pentatitanium trisilicide (Ti₅Si₃) (I4/mcm), Sn-on-Si substitution (10-fold site), 1 out of 12 by DFT-HSE06 => density of states within about 0.4 eV of the Fermi energy 0.749 states/eV per atom
Ca3LaSn12 (P4/mmm), neutral La-on-Ca antisite (site 1 of 2), 32-atom cell by r2SCAN+SOC => density of states within about 0.4 eV of the Fermi energy 0.447 states/eV per atom